Relaxed structures from a DFT study of interstitial H at the Zn core of the 30° Shockley partial in ZnTe (F-43m)

They can include metastable forms and reference structures, such as a clean host or a free molecule. Learned potentials proposed many of the starting structures, and made any amorphous part.

The defect in the perfect supercell (HTe288Zn288, charge +1), relaxed in r2SCAN:
577
Lattice="22.469 -21.184 0 22.469 21.184 0 0 0 17.2967" pbc="T T T"
Te 22.471 -18.533 -0.001
Zn 24.969 -17.652 -0.001
Te 17.476 -15.005 -0.001
Te 24.966 -15.004 -0.001
Zn 19.973 -14.122 -0.001
Zn 27.461 -14.124 0
Te 12.483 -11.474 0
Te 19.972 -11.475 -0.001
Te 27.461 -11.474 -0.001
Zn 14.98 -10.592 0
Zn 22.467 -10.592 -0.001
Zn 29.953 -10.595 0.002
Te 14.979 -7.945 -0.001
Te 22.466 -7.945 -0.001
Zn 9.99 -7.062 0
Zn 17.475 -7.063 -0.001
Zn 24.958 -7.06 -0.001
Zn 32.425 -7.027 0.02
Te 9.987 -4.414 0
Te 17.475 -4.415 -0.001
Te 24.961 -4.413 -0.001
Te 39.95 -4.394 0.001
Zn 5 -3.529 0
Zn 12.484 -3.534 -0.001
Zn 19.97 -3.533 -0.001
Zn 27.452 -3.525 -0.001
Zn 34.91 -3.513 0.021
Te 4.995 -0.882 0
Te 12.483 -0.885 0
Te 19.972 -0.885 -0.001
Te 27.458 -0.88 -0.001
Te 42.445 -0.875 0
Zn 0.009 0.006 0
Zn 7.492 -0.003 -0.001
Zn 14.979 -0.007 0
Zn 22.467 -0.002 -0.001
Zn 29.95 0.007 -0.001
Zn 37.45 0.007 0.002
Te 7.489 2.646 -0.001
Te 14.98 2.644 0
Te 22.469 2.647 0.001
Te 37.448 2.65 -0.001
Te 29.956 2.652 -0.001
Zn 9.985 3.521 0
Zn 17.477 3.518 0
Zn 24.965 3.53 0
Zn 32.451 3.537 0
Zn 39.947 3.534 0
Te 9.981 6.173 0
Te 17.479 6.171 0.001
Te 24.967 6.179 0.001
Te 32.455 6.182 0
Zn 12.477 7.035 -0.001
Zn 19.978 7.049 0.002
Zn 27.464 7.063 0
Zn 34.952 7.063 0
Te 12.467 9.699 0.001
Te 19.982 9.703 0.004
Te 27.464 9.71 0.001
Zn 14.989 10.409 0.019
Zn 22.483 10.591 0.003
Zn 29.962 10.593 0
Te 22.477 13.24 0.001
Te 29.961 13.241 0
Zn 24.979 14.125 0
Zn 17.652 14.175 0.02
Te 24.97 16.772 0
Zn 19.995 17.669 -0.001
Te 15.166 13.109 0.317
Zn 21.224 -17.651 2.162
Te 21.221 -15.005 2.161
Te 28.709 -15.006 2.162
Zn 16.228 -14.121 2.162
Zn 23.717 -14.122 2.161
Te 16.228 -11.475 2.161
Te 23.717 -11.475 2.161
Te 31.204 -11.477 2.163
Zn 11.236 -10.591 2.162
Zn 18.724 -10.592 2.161
Zn 26.21 -10.592 2.161
Te 11.236 -7.944 2.162
Te 18.723 -7.945 2.161
Te 26.209 -7.944 2.16
Te 33.685 -7.949 2.163
Zn 13.732 -7.063 2.161
Zn 21.217 -7.062 2.161
Zn 28.698 -7.057 2.163
Te 6.244 -4.413 2.162
Te 13.731 -4.415 2.161
Te 21.219 -4.415 2.161
Te 28.702 -4.411 2.161
Te 36.199 -4.393 2.163
Zn 8.742 -3.532 2.162
Zn 16.227 -3.534 2.161
Zn 23.712 -3.53 2.161
Zn 31.187 -3.516 2.172
Zn 38.707 -3.517 2.177
Te 1.252 -0.879 2.162
Te 8.739 -0.884 2.162
Te 16.227 -0.886 2.162
Te 23.715 -0.882 2.162
Te 31.202 -0.875 2.161
Te 38.698 -0.878 2.163
Zn 3.75 0.002 2.162
Zn 11.235 -0.006 2.162
Zn 18.724 -0.006 2.162
Zn 26.208 0.003 2.161
Zn 33.696 0.01 2.163
Zn 41.2 0.007 2.164
Te 3.746 2.649 2.162
Te 11.233 2.644 2.162
Te 18.725 2.643 2.163
Te 26.212 2.65 2.162
Te 33.702 2.653 2.16
Te 41.194 2.65 2.162
Zn 6.242 3.529 2.162
Zn 13.73 3.518 2.163
Zn 21.221 3.525 2.163
Zn 28.707 3.534 2.162
Zn 36.199 3.535 2.162
Te 13.73 6.171 2.164
Te 21.223 6.176 2.165
Te 28.71 6.181 2.162
Te 36.2 6.18 2.161
Zn 16.235 7.013 2.176
Zn 8.735 7.054 2.164
Zn 23.721 7.059 2.163
Zn 31.207 7.064 2.162
Te 16.251 9.673 2.202
Te 23.722 9.709 2.165
Te 31.208 9.711 2.162
Zn 11.226 10.579 2.177
Zn 18.752 10.573 2.171
Zn 26.22 10.593 2.163
Te 18.767 13.231 2.202
Te 26.219 13.241 2.163
Zn 21.27 14.132 2.176
Zn 28.717 14.124 2.162
Te 21.228 16.775 2.164
Zn 23.729 17.659 2.163
Zn 36.127 -7.009 2.312
Te 22.47 -18.534 4.324
Zn 24.968 -17.653 4.324
Te 17.476 -15.004 4.324
Te 24.965 -15.005 4.324
Zn 19.973 -14.122 4.324
Zn 27.46 -14.124 4.324
Te 12.483 -11.474 4.324
Te 19.972 -11.475 4.323
Te 27.459 -11.475 4.323
Zn 14.98 -10.592 4.324
Zn 22.467 -10.592 4.323
Zn 29.951 -10.593 4.326
Te 14.979 -7.945 4.324
Te 22.466 -7.945 4.323
Te 29.95 -7.944 4.323
Zn 9.99 -7.062 4.324
Zn 17.475 -7.063 4.323
Zn 24.959 -7.06 4.323
Zn 32.434 -7.053 4.334
Te 9.987 -4.414 4.324
Te 17.475 -4.415 4.323
Te 24.961 -4.413 4.323
Te 32.449 -4.409 4.322
Te 39.951 -4.408 4.329
Zn 5 -3.529 4.324
Zn 12.484 -3.534 4.324
Zn 19.97 -3.533 4.323
Zn 27.452 -3.526 4.324
Zn 34.937 -3.513 4.334
Te 4.995 -0.882 4.324
Te 12.483 -0.885 4.324
Te 19.971 -0.885 4.324
Te 27.458 -0.88 4.323
Te 34.949 -0.873 4.323
Te 42.445 -0.879 4.325
Zn 0.006 0.004 4.325
Zn 7.493 -0.002 4.324
Zn 14.979 -0.007 4.324
Zn 22.466 -0.001 4.324
Zn 29.95 0.008 4.324
Zn 37.448 0.008 4.327
Te 7.49 2.647 4.324
Te 14.979 2.643 4.325
Te 22.468 2.647 4.325
Te 29.956 2.652 4.323
Te 37.449 2.651 4.323
Zn 9.986 3.524 4.324
Zn 17.479 3.512 4.329
Zn 24.964 3.531 4.324
Zn 32.452 3.536 4.323
Zn 39.946 3.535 4.324
Te 9.985 6.175 4.325
Te 17.484 6.162 4.337
Te 24.966 6.179 4.326
Te 32.455 6.181 4.323
Zn 12.48 7.048 4.327
Zn 19.98 7.05 4.33
Zn 27.463 7.063 4.324
Zn 34.952 7.064 4.323
Te 12.48 9.703 4.329
Te 19.983 9.702 4.337
Te 27.464 9.71 4.326
Zn 14.972 10.572 4.348
Zn 22.482 10.589 4.33
Zn 29.962 10.594 4.324
Te 22.488 13.238 4.338
Te 29.961 13.241 4.324
Zn 17.493 14.137 4.348
Zn 24.985 14.126 4.329
Te 24.97 16.773 4.325
Zn 19.985 17.662 4.327
Te 14.994 13.23 4.368
Zn 21.223 -17.651 6.486
Te 21.221 -15.005 6.486
Te 28.709 -15.006 6.486
Zn 16.228 -14.121 6.486
Zn 23.717 -14.123 6.485
Te 16.228 -11.475 6.486
Te 23.716 -11.475 6.485
Te 31.203 -11.476 6.486
Zn 11.236 -10.591 6.486
Zn 18.724 -10.592 6.485
Zn 26.209 -10.592 6.485
Zn 33.694 -10.594 6.489
Te 11.236 -7.944 6.486
Te 18.722 -7.945 6.485
Te 26.208 -7.944 6.484
Te 33.697 -7.944 6.484
Zn 13.732 -7.063 6.486
Zn 21.216 -7.062 6.484
Zn 28.698 -7.057 6.484
Zn 36.182 -7.048 6.508
Te 6.244 -4.413 6.486
Te 13.731 -4.415 6.486
Te 21.218 -4.415 6.485
Te 28.704 -4.411 6.484
Te 36.198 -4.406 6.484
Zn 8.742 -3.532 6.486
Zn 16.227 -3.535 6.486
Zn 23.711 -3.53 6.485
Zn 31.195 -3.522 6.485
Zn 38.696 -3.52 6.489
Te 1.251 -0.881 6.486
Te 8.739 -0.883 6.486
Te 16.228 -0.886 6.486
Te 23.715 -0.882 6.485
Te 31.203 -0.878 6.484
Te 38.697 -0.878 6.486
Zn 3.749 0.001 6.486
Zn 11.236 -0.005 6.486
Zn 18.724 -0.008 6.488
Zn 26.208 0.003 6.484
Zn 33.696 0.01 6.484
Zn 41.197 0.006 6.486
Te 3.746 2.648 6.486
Te 11.234 2.645 6.486
Te 18.727 2.641 6.491
Te 26.212 2.65 6.486
Te 33.702 2.654 6.484
Te 41.194 2.65 6.486
Zn 6.242 3.529 6.486
Zn 13.731 3.522 6.487
Zn 21.222 3.525 6.488
Zn 28.707 3.535 6.485
Zn 36.199 3.536 6.485
Te 13.731 6.174 6.487
Te 21.224 6.175 6.492
Te 28.71 6.181 6.486
Te 36.2 6.181 6.485
Zn 16.228 7.047 6.492
Zn 8.734 7.057 6.486
Zn 23.722 7.059 6.489
Zn 31.206 7.065 6.485
Te 16.234 9.7 6.497
Te 23.722 9.708 6.492
Te 31.208 9.711 6.486
Zn 18.731 10.588 6.494
Zn 26.221 10.593 6.489
Te 18.735 13.238 6.497
Te 26.222 13.24 6.491
Zn 21.235 14.127 6.492
Zn 28.719 14.124 6.488
Te 21.226 16.773 6.487
Zn 23.726 17.657 6.487
Te 22.47 -18.535 8.648
Zn 24.967 -17.653 8.648
Te 17.476 -15.004 8.648
Te 24.965 -15.005 8.647
Zn 19.973 -14.122 8.647
Zn 27.46 -14.124 8.647
Te 12.484 -11.474 8.648
Te 19.972 -11.475 8.647
Te 27.458 -11.476 8.646
Zn 14.98 -10.592 8.648
Zn 22.466 -10.592 8.647
Zn 29.949 -10.592 8.644
Te 14.979 -7.945 8.648
Te 22.464 -7.945 8.646
Te 29.95 -7.944 8.644
Zn 9.991 -7.062 8.649
Zn 17.475 -7.063 8.648
Zn 24.955 -7.06 8.643
Zn 32.438 -7.054 8.639
Te 9.988 -4.414 8.648
Te 17.475 -4.415 8.648
Te 24.961 -4.413 8.646
Te 32.449 -4.409 8.643
Te 39.948 -4.409 8.645
Zn 4.999 -3.529 8.648
Zn 12.484 -3.533 8.648
Zn 19.97 -3.534 8.648
Zn 27.452 -3.525 8.644
Zn 34.939 -3.516 8.639
Te 4.995 -0.882 8.648
Te 12.483 -0.885 8.648
Te 19.973 -0.886 8.649
Te 27.457 -0.879 8.646
Te 34.949 -0.874 8.644
Te 42.444 -0.879 8.647
Zn 0.005 0.004 8.648
Zn 7.492 -0.002 8.648
Zn 14.98 -0.006 8.648
Zn 22.467 -0.002 8.648
Zn 29.95 0.007 8.644
Zn 37.446 0.01 8.644
Te 7.49 2.647 8.648
Te 14.98 2.644 8.648
Te 22.47 2.647 8.65
Te 29.956 2.652 8.646
Te 37.448 2.653 8.647
Zn 9.986 3.525 8.648
Zn 24.965 3.53 8.649
Zn 32.45 3.54 8.644
Zn 39.946 3.535 8.647
Te 9.985 6.176 8.647
Te 32.454 6.184 8.647
Zn 12.479 7.053 8.647
Zn 27.464 7.063 8.649
Zn 34.952 7.064 8.647
Te 12.481 9.706 8.645
Zn 29.962 10.593 8.649
Te 14.988 13.234 8.638
Te 29.963 13.24 8.65
Te 24.97 16.772 8.648
Zn 19.98 17.661 8.647
Zn 17.476 3.522 8.65
Te 17.479 6.173 8.652
Te 24.967 6.178 8.651
Zn 19.976 7.056 8.652
Te 19.976 9.707 8.655
Te 27.465 9.71 8.65
Zn 14.975 10.582 8.652
Zn 22.476 10.591 8.652
Te 22.475 13.24 8.652
Zn 17.484 14.131 8.652
Zn 24.975 14.125 8.651
Zn 21.223 -17.651 10.809
Te 21.221 -15.005 10.81
Te 28.709 -15.007 10.809
Zn 16.229 -14.12 10.809
Zn 23.716 -14.123 10.809
Te 16.228 -11.474 10.81
Te 23.715 -11.476 10.809
Te 31.2 -11.477 10.806
Zn 11.237 -10.591 10.81
Zn 18.724 -10.592 10.81
Zn 26.208 -10.593 10.808
Zn 33.688 -10.594 10.794
Te 11.236 -7.944 10.811
Te 18.723 -7.945 10.81
Te 26.202 -7.945 10.806
Te 33.695 -7.942 10.801
Zn 13.733 -7.063 10.81
Zn 21.218 -7.062 10.809
Zn 28.688 -7.055 10.794
Zn 36.184 -7.049 10.756
Te 6.244 -4.413 10.81
Te 13.732 -4.415 10.81
Te 21.219 -4.415 10.81
Te 28.702 -4.41 10.806
Te 36.196 -4.405 10.801
Zn 8.741 -3.532 10.81
Zn 16.227 -3.534 10.81
Zn 23.712 -3.53 10.808
Zn 31.191 -3.519 10.798
Zn 38.694 -3.515 10.794
Te 1.251 -0.881 10.81
Te 8.739 -0.884 10.81
Te 16.228 -0.885 10.81
Te 23.715 -0.883 10.81
Te 31.201 -0.876 10.806
Te 38.697 -0.875 10.806
Zn 3.749 0.001 10.81
Zn 11.236 -0.005 10.81
Zn 18.724 -0.006 10.81
Zn 26.209 0.002 10.809
Zn 33.69 0.02 10.795
Zn 41.198 0.007 10.807
Te 3.745 2.648 10.81
Te 11.234 2.645 10.81
Te 18.726 2.644 10.811
Te 26.213 2.649 10.811
Te 33.7 2.66 10.806
Te 41.194 2.651 10.809
Zn 6.242 3.528 10.809
Zn 13.731 3.52 10.809
Zn 21.221 3.526 10.812
Zn 28.708 3.534 10.809
Zn 36.2 3.537 10.808
Te 13.732 6.173 10.807
Te 21.223 6.177 10.813
Te 28.711 6.181 10.811
Te 36.2 6.182 10.81
Zn 16.228 7.049 10.812
Zn 8.734 7.055 10.807
Zn 23.721 7.059 10.812
Zn 31.207 7.064 10.81
Te 16.23 9.705 10.812
Te 23.721 9.708 10.813
Te 31.208 9.711 10.811
Zn 18.73 10.588 10.815
Zn 26.219 10.593 10.812
Te 18.73 13.239 10.813
Te 26.219 13.24 10.812
Zn 21.233 14.127 10.812
Zn 28.717 14.124 10.811
Te 21.227 16.773 10.807
Zn 23.727 17.657 10.809
Zn 32.396 -7.05 12.929
Zn 34.923 -3.478 12.93
Te 15.005 13.222 12.911
Te 22.47 -18.534 12.972
Zn 24.968 -17.653 12.972
Te 17.477 -15.003 12.972
Te 24.965 -15.005 12.972
Zn 19.974 -14.121 12.972
Zn 27.459 -14.126 12.971
Te 12.484 -11.474 12.972
Te 19.972 -11.475 12.972
Te 27.457 -11.477 12.971
Zn 14.98 -10.592 12.972
Zn 22.467 -10.592 12.972
Zn 29.949 -10.598 12.966
Te 14.98 -7.945 12.972
Te 22.466 -7.945 12.972
Te 29.927 -7.947 12.961
Zn 9.99 -7.062 12.972
Zn 17.475 -7.063 12.972
Zn 24.958 -7.06 12.971
Te 9.988 -4.414 12.972
Te 17.475 -4.415 12.972
Te 24.961 -4.413 12.971
Te 32.445 -4.405 12.964
Te 39.955 -4.398 12.956
Zn 4.999 -3.53 12.972
Zn 12.484 -3.534 12.972
Zn 19.971 -3.533 12.972
Zn 27.451 -3.526 12.967
Te 4.995 -0.882 12.972
Te 12.483 -0.885 12.972
Te 19.972 -0.885 12.972
Te 27.458 -0.88 12.971
Te 34.944 -0.851 12.961
Te 42.445 -0.876 12.971
Zn 0.008 0.005 12.971
Zn 7.492 -0.003 12.972
Zn 14.979 -0.006 12.972
Zn 22.467 -0.002 12.972
Zn 29.95 0.008 12.967
Zn 37.451 0.012 12.966
Te 7.489 2.646 12.972
Te 14.979 2.644 12.972
Te 22.469 2.647 12.973
Te 29.957 2.652 12.971
Te 37.449 2.654 12.971
Zn 9.985 3.522 12.971
Zn 17.477 3.519 12.972
Zn 24.965 3.531 12.972
Zn 32.452 3.537 12.971
Zn 39.947 3.536 12.971
Te 9.982 6.174 12.97
Te 17.48 6.172 12.971
Te 24.967 6.179 12.974
Te 32.455 6.182 12.972
Zn 12.478 7.037 12.968
Zn 19.977 7.053 12.975
Zn 27.464 7.062 12.973
Zn 34.952 7.064 12.972
Te 12.472 9.695 12.956
Te 19.977 9.706 12.975
Te 27.464 9.71 12.973
Zn 14.959 10.55 12.967
Zn 22.479 10.591 12.975
Zn 29.962 10.593 12.973
Te 22.477 13.239 12.971
Te 29.962 13.241 12.973
Zn 24.977 14.126 12.973
Zn 17.509 14.156 12.967
Te 24.969 16.772 12.972
Zn 19.995 17.667 12.968
Zn 35.891 -6.843 14.61
Zn 21.224 -17.651 15.134
Te 21.221 -15.004 15.134
Te 28.708 -15.006 15.133
Zn 16.228 -14.121 15.134
Zn 23.717 -14.123 15.134
Te 16.228 -11.475 15.134
Te 23.716 -11.475 15.134
Te 31.201 -11.477 15.133
Zn 11.236 -10.591 15.134
Zn 18.724 -10.592 15.134
Zn 26.21 -10.592 15.133
Te 33.628 -7.962 15.121
Te 11.236 -7.944 15.134
Te 18.723 -7.945 15.134
Te 26.207 -7.944 15.134
Zn 13.732 -7.063 15.134
Zn 21.218 -7.062 15.134
Zn 28.696 -7.055 15.133
Te 6.244 -4.413 15.134
Te 13.731 -4.415 15.134
Te 21.219 -4.415 15.134
Te 28.701 -4.41 15.131
Te 36.192 -4.336 15.121
Zn 8.742 -3.532 15.134
Zn 16.227 -3.534 15.134
Zn 23.712 -3.53 15.133
Zn 31.186 -3.516 15.121
Zn 38.736 -3.514 15.113
Te 1.251 -0.88 15.134
Te 8.739 -0.884 15.134
Te 16.227 -0.885 15.134
Te 23.715 -0.883 15.134
Te 31.201 -0.875 15.131
Te 38.697 -0.876 15.133
Zn 3.75 0.001 15.134
Zn 11.236 -0.006 15.134
Zn 18.724 -0.006 15.134
Zn 26.209 0.003 15.133
Zn 33.693 0.012 15.133
Zn 41.201 0.008 15.133
Te 3.746 2.649 15.134
Te 11.234 2.645 15.134
Te 18.725 2.644 15.135
Te 26.213 2.649 15.135
Te 33.702 2.655 15.134
Te 41.194 2.651 15.134
Zn 6.242 3.528 15.134
Zn 13.731 3.518 15.134
Zn 21.222 3.525 15.135
Zn 28.707 3.534 15.134
Zn 36.2 3.536 15.134
Te 13.73 6.173 15.133
Te 21.224 6.176 15.136
Te 28.71 6.181 15.135
Te 36.2 6.18 15.134
Zn 16.23 7.035 15.132
Zn 8.734 7.052 15.133
Zn 23.722 7.059 15.136
Zn 31.207 7.064 15.134
Te 16.238 9.698 15.124
Te 23.722 9.708 15.136
Te 31.208 9.711 15.135
Zn 11.232 10.551 15.113
Zn 18.744 10.578 15.14
Zn 26.221 10.593 15.136
Te 18.739 13.235 15.124
Te 26.219 13.24 15.135
Zn 21.247 14.13 15.132
Zn 28.717 14.124 15.135
Te 21.226 16.774 15.133
Zn 23.729 17.658 15.134
H 36.847 -7.517 16.233
Te 29.951 -7.944 17.295
Te 32.433 -4.397 17.294
Te 34.949 -0.875 17.295
